Simulation summary

With HSE06 ΔSCF on r2SCAN geometries, we obtain for a C–F defect pair (C<sub>Si</sub>–F<sub>O</sub>) in low quartz (SiO<sub>2</sub>) (charge -1, atom: C with 3 O at 1.41 to 1.46 Å and 1 Si at 2.15 Å, part of the defect) (remark: such values missed their lab check) a C 1s binding energy minus that of carbon substituting for silicon in charge state 0 of -3.99 eV.